Na₂CaP₂O₇ (P1̄), Si_P (site 2 of 2), 1-in-8 replacement | PBEsol | total magnetic moment per cell: 1 Bohr magnetons | highest spin moment of any atom: 0.267 Bohr magnetons
Mo3Ni2N (P4132), S substituting for N, 1 in 4 | r2SCAN | a-axis length: 6.703 Å | mean dopant–neighbour distance over the 6 closest atoms: 2.245 Å | change in average atomic volume: 4.308 %
LiInPb₂O₆ (R3), Hg_In, 1-in-4 replacement | HSE06 | calculated maximum gap around the Fermi energy: 0.629 eV | calculated highest occupied to lowest unoccupied eigenvalue gap: 0.499 eV | total magnetic moment per cell: 1 Bohr magnetons | highest spin moment of any atom: 0.150 Bohr magnetons
TaIrZn₂ (F4̄3m) | HSE06 | calculated maximum gap around the Fermi energy: 0.476 eV | calculated highest occupied to lowest unoccupied eigenvalue gap: 0.476 eV